Simulation summary

Formula & Symmetry & Case & Theory & Remark & Result \\
\hline
Ti2FeN & P6_3/mmc, hexagonal & - & DFT (LDA) & doubtful & c44 34.33 GPa; Poisson's ratio (Hill) 0.345; longitudinal sound velocity v_l (polycrystalline) 7.417 km/s; shear sound speed (polycrystalline) 3.612 km/s; Θ_D (elastic) 544.5 K \\
PuIr3B2 & P6/mmm & - & MACE-MPA-0 (machine-learned potential) & - & c44 150.4 GPa; Poisson's ratio (Hill) 0.286; longitudinal sound velocity v_l (polycrystalline) 5.183 km/s; shear sound speed (polycrystalline) 2.836 km/s; Θ_D (elastic) 394.5 K \\
GeSi8C & R3m, rhombohedral & lattice fixed to that of SnSi8C & PET-MAD-S 1.6 (machine-learned potential) & - & c44 54.31 GPa; Poisson's ratio (Hill) 0.203; longitudinal sound velocity v_l (polycrystalline) 7.496 km/s; shear sound speed (polycrystalline) 4.575 km/s; Θ_D (elastic) 560.2 K \\
BaAgPb6 & P4/mmm, tetragonal & - & PET-MAD-S 1.6 (machine-learned potential) & - & c44 0.87 GPa; Poisson's ratio (Hill) 0.450; longitudinal sound velocity v_l (polycrystalline) 2.203 km/s; shear sound speed (polycrystalline) 0.667 km/s; Θ_D (elastic) 69.85 K \\
InAl4P4As & I-4, tetragonal & - & PET-OMAD-S+D3(BJ) (machine-learned potential) & - & c44 50.78 GPa; Poisson's ratio (Hill) 0.298; empirically estimated Vickers hardness 5.686 GPa; longitudinal sound velocity v_l (polycrystalline) 6.304 km/s; shear sound speed (polycrystalline) 3.379 km/s; Θ_D (elastic) 405.8 K \\
LaZnSb & P63/mmc & - & PET-MAD-S 1.6 (machine-learned potential) & doubtful: it relaxed to a cell whose proportions differ from the given one's by over 8% & c44 39.59 GPa; Poisson's ratio (Hill) 0.288; longitudinal sound velocity v_l (polycrystalline) 3.592 km/s; shear sound speed (polycrystalline) 1.960 km/s; Θ_D (elastic) 219.7 K \\
MoAu7 & P-6m2 & - & PET-OMat-S (machine-learned potential) & - & c44 38.20 GPa; Poisson's ratio (Hill) 0.402; longitudinal sound velocity v_l (polycrystalline) 3.172 km/s; shear sound speed (polycrystalline) 1.284 km/s; Θ_D (elastic) 165.8 K \\
Ni4Zn3 & I4/mmm & - & PET-OMat-S (machine-learned potential) & - & c44 69.41 GPa; Poisson's ratio (Hill) 0.341; longitudinal sound velocity v_l (polycrystalline) 4.897 km/s; shear sound speed (polycrystalline) 2.405 km/s; Θ_D (elastic) 351.1 K \\
Fe9Co2Pd & P4/mmm, tetragonal & - & DFT-PBEsol & - & c44 133.1 GPa; Poisson's ratio (Hill) 0.310; longitudinal sound velocity v_l (polycrystalline) 6.061 km/s; shear sound speed (polycrystalline) 3.181 km/s; Θ_D (elastic) 469.7 K \\
Mo2Cu3Ni3 & P-6m2 & - & PET-OMat-S (machine-learned potential) & - & c44 56.45 GPa; Poisson's ratio (Hill) 0.365; longitudinal sound velocity v_l (polycrystalline) 5.340 km/s; shear sound speed (polycrystalline) 2.460 km/s; Θ_D (elastic) 356.6 K \\
Fe5Al2C3 & R-3m, rhombohedral & - & SevenNet-l3i5 (machine-learned potential) & - & c44 63.75 GPa; Poisson's ratio (Hill) 0.359; longitudinal sound velocity v_l (polycrystalline) 6.488 km/s; shear sound speed (polycrystalline) 3.046 km/s; Θ_D (elastic) 472.9 K \\
Pb2NiF6 & P-3m1, trigonal & - & DFT-PBEsol & - & c44 28.65 GPa; highest spin moment of any atom 1.647 Bohr magnetons; Poisson's ratio (Hill) 0.354; longitudinal sound velocity v_l (polycrystalline) 3.709 km/s; shear sound speed (polycrystalline) 1.764 km/s; Θ_D (elastic) 251.4 K \\